DFT results

* rock-salt potassium iodide: LDA shear modulus (Hill average) 7.30 GPa, Young's modulus (Hill average) 19.00 GPa, elastic constant C11 40.32 GPa, elastic constant C12 3.85 GPa, elastic constant C44 3.51 GPa [observed: shear modulus 6 GPa, Young's modulus 14 GPa, C11 26.7 GPa (single crystal, 293 K, ultrasonic), C12 4.5 GPa (NaCl type, single crystal, 298 K), C44 3.8 GPa (single crystal, 298 K)]